{"compound": "4H-silicon carbide", "system": "hafnium dopant on a carbon site (HfC), on the 2b site with 4 Si neighbours at a mean 1.88 Å", "method": "HSE06", "nearest-neighbor Hf-C distance (charge state +3) [Å]": 2.18, "Hf off-site displacement, q = +3 [Å]": 1.54, "nearest-neighbor Hf-C distance (charge state +2) [Å]": 2.18, "Hf off-site displacement, q = +2 [Å]": 1.50, "nearest-neighbor Hf-C distance (charge state +1) [Å]": 2.23, "Hf off-site displacement, q = +1 [Å]": 1.45}